Calculated properties

r2SCAN on HSE06 geometries run on zincblende Si₀.₅Ge₀.₅ [F4̄3m], B–vacancy complex (B_{Si}–V_{Si}), an ordered alloy, charge -1, spin 1, about Cs symmetry, nucleus: Ge with 3 Si at 2.42 Å, with the most spin (remark: the isotropic part lacks core polarization) finished: ⁷³Ge Fermi contact hyperfine interaction = -102 MHz, uniaxial part (A∥ − A_iso)/2 of the Ge-73 hyperfine tensor = -6.92 MHz